Mo3W5 [P2, No. 3], at a pressure of 8 GPa / AM05 / V/N 15.2 Å³ per atom
K4Sb2O5 [Amm2], -3.6% uniaxial strain along [001] / PBE / V/N 21.2 Å³ per atom